When Yb2CuOsO6 (space group #12) is calculated with r2SCAN+U, the electrons per atom (filled shells, Yb 5d) is 1.0, the band centre from the Fermi level (filled shells, Yb 5d) is -5.37 eV, the electrons per atom (filled shells, Yb 4f) is 13.4, the band centre from the Fermi level (filled shells, Yb 4f) is -1.22 eV, the electrons per atom (filled shells, Cu 3d) is 9.3 and the band centre from the Fermi level (filled shells, Cu 3d) is -4.67 eV.
When Y5As4Te (space group #71) is calculated with r2SCAN+rVV10, the electrons per atom (filled shells, Y 4d) is 2.0, the electrons per atom (filled shells, As 4s) is 1.5, the band centre from the Fermi level (filled shells, As 4s) is -11.01 eV, the electrons per atom (filled shells, As 4p) is 4.0, the band centre from the Fermi level (filled shells, As 4p) is -2.93 eV and the electrons per atom (filled shells, Te 5s) is 1.6.